DFT results

[scalar-relativistic r2SCAN] neutral Rb atom interacting with a second neutral Rb atom in vacuum, lowest-lying state found, central collision (b = 0), energy in the centre-of-mass frame (remark: not checked against measurements): distance of closest approach at 1000 eV = 0.630 angstrom, distance of closest approach at 3000 eV = 0.447 angstrom
[scalar-relativistic ωB97M-V] single gas-phase pair of neutral P and Co atoms, lowest-lying state found, central collision (b = 0), energy in the centre-of-mass frame (remark: not checked against measurements): distance of closest approach at 1000 eV = 0.4627 angstrom, distance of closest approach at 3000 eV = 0.3081 angstrom
[scalar-relativistic MP2] single gas-phase pair of neutral Ge and Ru atoms, lowest-lying state found, central collision (b = 0), energy in the centre-of-mass frame (remark: not checked against measurements; far from CCSD(T), as second order isn't enough): distance of closest approach at 1 eV = 1.672 angstrom, distance of closest approach at 3 eV = 1.623 angstrom, distance of closest approach at 10 eV = 1.501 angstrom
[scalar-relativistic CCSD(T)] single gas-phase pair of neutral Zn and Rh atoms, lowest-lying state found, central collision (b = 0), energy in the centre-of-mass frame (remark: not checked against measurements): distance of closest approach at 1000 eV = 0.612 angstrom